BaAl2HfO6 in #44; DFT-PBEsol; CBM effective mass 1.50 m_0
YNbO4 in P-4m2; SCAN (remark: doubtful); CBM effective mass 0.69 m_0
cubic SrF2 in Fm-3m, -0.8% biaxial strain in the (110) plane; DFT-PBEsol; CBM effective mass 0.51 m_0
BiInSe2Te in R3m; DFT (LDA) (remark: doubtful: the gap is so narrow that the bands may be inverted); CBM effective mass 0.18 m_0